Simulation summary

r2SCAN+rVV10 run on ordered NbTe1.25S0.75 [Cm] finished: density = 6.194 g/cm³, mean distance to the nearest neighbour = 2.595 Å, lattice constant a = 27.46 Å, lattice constant b = 3.548 Å, lattice constant c = 6.117 Å, β of the conventional cell = 95.78 °
hybrid DFT (HSE06) run on Mg4SeSTe2 [Ama2] finished: density = 3.350 g/cm³, mean distance to the nearest neighbour = 2.574 Å, lattice constant a = 8.655 Å, lattice constant b = 8.684 Å, lattice constant c = 12.22 Å
DFT (r2SCAN) run on LaCoPb2 [Cmcm] finished: density = 10.05 g/cm³, mean distance to the nearest neighbour = 2.751 Å, lattice constant a = 4.659 Å, lattice constant b = 18.36 Å, lattice constant c = 4.730 Å, mean distance from the Pb site to its first shell of neighbours = 2.599 Å
hybrid DFT (HSE06) run on MgZn3Se4 [Cc] finished: density = 4.645 g/cm³, mean distance to the nearest neighbour = 2.478 Å, lattice constant a = 8.148 Å, lattice constant b = 14.13 Å, lattice constant c = 7.806 Å, β of the conventional cell = 121.4 °